DFT results

crystal, space group, functional, result
barium manganese iridium oxide Ba2MnIrO6, #225, r2SCAN+U, shortest Ir–O distance 1.94 Å; shortest Mn–O distance 2.14 Å; shortest Ba–O distance 2.89 Å
Ca2ScUS6, P21/c, r2SCAN shifted to the HSE06 gap, refractive index extrapolated to infinite wavelength 2.49; ε_inf 6.18; 589 nm refractive index 2.67; birefringence in the long-wavelength limit 0.038; 589 nm birefringence 0.058; photon energy hν at the 1 per micron onset of direct absorption 3.02 eV
RaZn2Si2O7, Cmcm, r2SCAN, splitting of the top two valence bands 0.20 eV
La8Ru3Ir intermetallic, #8, r2SCAN, La 5d PDOS per atom integrated over occupied states 2.0; occupied La 5d band center relative to the Fermi level -1.89 eV; La 4f PDOS per atom integrated over occupied states 0.2; occupied La 4f band center relative to the Fermi level -1.96 eV; Ru 4d PDOS per atom integrated over occupied states 7.4; occupied Ru 4d band center relative to the Fermi level -2.37 eV
C24H40N2Si2, #2, r2SCAN+rVV10, mean N Bader volume 16.2 Å3; mean H Bader volume 7.3 Å3; mean Si Bader volume 4.6 Å3; mean C Bader volume 10.7 Å3
titanium cobalt carbide Ti4CoC2, #63, r2SCAN, C44 107 GPa; C55 116 GPa; C66 146 GPa
Na5YW4O16, I41/a, r2SCAN, m*_DOS (electrons) 4.4 m_0; effective density of states for electrons at T = 300 K 2.3e+20 per cm³; energy separation between the two lowest conduction bands 0.01 eV; hole effective mass mh* 13 m_0; hole DOS mass mdh 13 m_0; effective density of states in the valence band at 300 K 1.2e+21 per cm³
cadmium indium vanadium fluoride CdInVF6, #5, r2SCAN+U, opposite-spin valence band edge below the VBM 0.61 eV; energy of the other spin channel's band edge above the conduction band minimum 1.18 eV